Hg4Se5Sn (I4/mmm)
functional: r²SCAN
heat of formation: -0.20 eV atom⁻¹

CsH4Po4Rb3 (Imm2)
functional: HSE
V/N: 35.9 Å³/atom

In2CoNiSb2 (R3m)
functional: PET-OMat-S (machine-learned potential)
remark: without LO-TO splitting
maximum zone-center phonon frequency (no LO-TO splitting): 187 1/cm

La2YGa (P4/mmm)
functional: GGA-PBEsol
bulk modulus K: 46 GPa

BaCaFeS6Sr (F-43m)
functional: r2SCAN+rVV10
remark: doubtful: it includes the strain energy of another functional's geometry
heat of formation: -1.37 eV atom⁻¹

Br2ClI (C2/m)
functional: LDA
bulk modulus K: 17 GPa

Ge4PbS2SnTe4 (Cm), -1.5% biaxial strain in the (001) plane
functional: GGA-PBEsol
V/N: 25.5 Å³/atom

NaPRb2 (P6_3/mmc)
functional: HLE17
conduction-band effective mass: 0.22 m_0